Simulation summary

[PBEsol] WMoO₆ in P4mm, #99: calculated smallest direct gap = 0.159 eV
[HSE06@PBE] CsRbSnBr₂Cl₄ in I-4m2, #119, [100]–[001] shear strain: +3%: calculated smallest direct gap = 3.176 eV
[PBE] rock-salt AgCl in Fm-3m, +2.4% biaxial strain in the (111) plane, other dimensions held: calculated smallest direct gap = 2.731 eV; vs experiment: unstrained AgCl (Fm-3m): smallest direct gap 5.15 eV (single crystal, direct transition at zone centre)
[r2SCAN] Ge₃Si₅ in Pmm2, #25: calculated smallest direct gap = 0.737 eV
[PBE] rocksalt CsI, +1.5% (001) biaxial strain: calculated smallest direct gap = 3.965 eV; vs experiment: unstrained CsI (Pm-3m): band gap 6.37 eV
[PBE] H₄NF in P6₃mc, #186, [1-100]–[0001] shear strain: +2.25%: calculated smallest direct gap = 6.199 eV
[HSE06@PBE] SnGeBi₄Te₈, two-dimensional crystal, uniaxially strained in-plane by +3%, normal to a shortest lattice vector: calculated smallest direct gap = 1.172 eV
[PBE+U] CdTaVO₆ in P-1, #2: calculated smallest direct gap = 2.554 eV
[r2SCAN] InCuGa₂O₄ in P-6m2, #187 (remark: doubtful: the gap is so narrow that the bands may be crossed or inverted): calculated smallest direct gap = 0.107 eV
[HSE06] InAlSb₂ in I-42d, #122, +2% (001) biaxial strain: calculated smallest direct gap = 0.944 eV
[HSE06@PBE] K₂PtC₂ in P-3m1, #164, [11-20]–[1-100] shear strain: +5.4%: calculated smallest direct gap = 1.629 eV
[HSE06@PBE] LuOF in R-3m, #166: calculated smallest direct gap = 5.554 eV